First-principles data

HgMg3S2Se2 (P3m1, no. 156), arsenic incorporated on the selenium sublattice (AsSe) (next to 1 Hg and 3 Mg), doped with 12.5% arsenic / HSE03 (remark: doubtful) / total magnetic moment per cell 1 μB